BLYP gives Ti2PdPtGeSi (space group Pmm2) (1 + 1 superlattice) (remark: doubtful: it includes the strain energy of another functional's geometry) a heat of formation of -0.7 eV atom⁻¹.
DFT-r2SCAN gives NaAgO (space group Pmmm) (1 + 1 superlattice) a heat of formation of -0.9 eV atom⁻¹.
DFT (LDA) predicts that In2Ga2Sb3As (space group Cm) (1 + 1 superlattice) has a heat of formation of -0.1 eV atom⁻¹.
DFT-PBEsol gives GaAlSiO (space group P3m1) a heat of formation of -0.5 eV atom⁻¹.
DFT-PBE predicts that wurtzite aluminium antimonide has a heat of formation of -0.2 eV atom⁻¹. Experimentally, AlSb (F-43m) has a formation enthalpy of -50.2 kJ/mol.
DFT-PBEsol gives TiSi2C3 (space group P6_3mc) a heat of formation of -0.1 eV atom⁻¹.
MS2 predicts that La2Br3Cl3 (space group P-6) (1 + 1 superlattice) has a heat of formation of -2.4 eV atom⁻¹.
AM05 predicts that BaLaAl2Si2 (space group P6mm) (1 + 1 superlattice) (remark: doubtful: it includes the strain energy of another functional's geometry) has a heat of formation of -0.4 eV atom⁻¹.